Computed values

According to SG4, Hg2SnGeP4 (space group I-4) has a formation energy per atom of 0.0 eV atom⁻¹. According to DFT (PBEsol), Sr2MnZnO2Se2 (space group P3m1) has a formation energy per atom of -1.7 eV atom⁻¹.